Simulation summary

[DFT-r2SCAN] GdCo3GaB (P6/mmm): net spin moment = 0.92 Bohr magnetons per atom
[DFT-r2SCAN] Sc5Se2 (C2/c, no. 15), (510)-oriented surface: surface energy per unit area = 1.02 J/m2
[DFT-r2SCAN] RhTa (Pmma, no. 51): theoretical density = 15.07 g/cm³, formation energy with respect to competing phases = 30 meV per atom, atomization energy per atom = 7.19 eV atom⁻¹, N(EF) = 0.75 per eV per atom
[DFT-r2SCAN] FeNi4 (I4/m): net spin moment = 1.17 Bohr magnetons per atom [measured: Ni0.8Fe0.2 (alloy, Fm-3m): saturation moment per atom 1 μB]
[DFT-r2SCAN] Dy4Ba3O9 (R32, no. 155): compression modulus = 113 GPa
[r2SCAN+rVV10] GdNa2KI6 (R3, no. 146): E_form = -1.54 eV atom⁻¹
[r2SCAN+rVV10] Ba2CuO4 (I4/mmm): E_form = -2.01 eV atom⁻¹
[r2SCAN+U] LiNbO3-type TiNiO3: theoretical density = 5.08 g/cm³, formation energy with respect to competing phases = 10 meV per atom [measured: TiNiO3 (hexagonal, R-3): density 5 g/cm³ (298 K)]
[DFT-r2SCAN] Al3ZnPd4 (R-3m, no. 166), (11-20)-oriented surface: molecular H2S adsorption energy (DFT, r2SCAN) = -0.28 eV
[DFT-PBEsol] MnV72Ge23N24 (Fmm2, no. 42): net spin moment = 0.00 Bohr magnetons per atom
[RPA, on RPBE's structures] RuCrV4 (P3m1, no. 156), (11-20)-oriented surface, sites: 2: E_ads^RPA(CO) = -2.20 eV
[derived from HSE06, and from the study of doping limits (r2SCAN, against HSE06's band edges)] GaMgAgTe3 (Cm, no. 8): energy span from the hole-doping limit to the electron-doping limit = 0.80 eV
[DD-RSH-CAM] AgAsF6 (Fm-3m, no. 225): calculated electronic band gap from the dielectric-dependent range-separated hybrid DD-RSH-CAM = 8.41 eV
[DFT-r2SCAN] pseudobrookite-type TiSc2O5: compression modulus = 176 GPa
[DFT-r2SCAN] Ni6Mo2P3 (Pmmn, no. 59), (021)-oriented surface, NSP calculation: WF = 4.59 eV
[DFT-r2SCAN] IrBaF6 (R-3, no. 148): calculated direct band gap = 0.63 eV
[DFT-HSE06] YRb5O4 (Pmmn, no. 59): calculated energy gap = 3.11 eV
[DFT-r2SCAN] GaBiO3 (R3m, no. 160), (01-11)-oriented surface: surface energy per unit area = 1.02 J/m2
[DFT-r2SCAN] Mo4IrTi3Cu24Se32 (Cm, no. 8): theoretical density = 5.58 g/cm³, formation energy with respect to competing phases = 28 meV per atom, atomization energy per atom = 3.87 eV atom⁻¹, N(EF) = 0.21 per eV per atom
[DFT-r2SCAN] Pt2Si (I4/mmm) (remark: +0.19 eV on another face): O adsorption energy (r2SCAN) = 0.62 eV
[the study of adsorption in HSE06 (starting from r2SCAN+rVV10's structures)] CdMg2TeSe2 (Cmc21, no. 36), (110)-oriented surface: oxygen adsorption energy calculated with the HSE06 hybrid functional = 1.08 eV, sulfur adsorption energy calculated with the HSE06 hybrid functional = 0.45 eV, E_ads(O) − E_ads(S) (HSE06) = 0.63 eV
[DFT-r2SCAN] WTaN (P4/nmm, no. 129): theoretical density = 16.88 g/cm³, formation energy with respect to competing phases = 78 meV per atom, atomization energy per atom = 7.73 eV atom⁻¹, N(EF) = 0.22 per eV per atom
[DFT-r2SCAN] ordered W0.8125Mo0.1875 (Amm2, no. 38): compression modulus = 311 GPa
[DFT-PBEsol] BiCo2O6 (P-31m): net spin moment = 0.18 Bohr magnetons per atom
[DFT-r2SCAN] NaInW2O8 (P2/c): calculated energy gap = 3.71 eV
[r2SCANh] Cd8MnGe7P16 (I-4, no. 82): E_form = -0.15 eV atom⁻¹
[the study of doping limits (r2SCAN+rVV10, against HSE06's band edges)] OsSbTe (P21/c, no. 14): EC − EF at the n-type doping limit = 0.56 eV, Fermi-level limit for hole doping, measured upward from the top of the valence band = 0.29 eV
[r2SCAN+rVV10] marcasite-type RuAs2 (Pnnm): shear modulus = 122 GPa, Young's modulus E = 294 GPa
[DFT-r2SCAN] SnAcSe3 (P21/c, no. 14): r2SCAN high-frequency relative permittivity = 7.36
[DFT-r2SCAN] SnZn16Si16Sb31 (C2, no. 5), (201)-oriented surface: surface energy per unit area = 0.69 J/m2
[r2SCAN+rVV10] In2SrSe2S2 (Cccm, no. 66): theoretical density = 4.68 g/cm³, formation energy with respect to competing phases = 13 meV per atom, atomization energy per atom = 3.91 eV atom⁻¹
[r2SCAN+rVV10] CuBa2O2Cl2 (I4/mmm, no. 139): shear modulus = 34 GPa, Young's modulus E = 88 GPa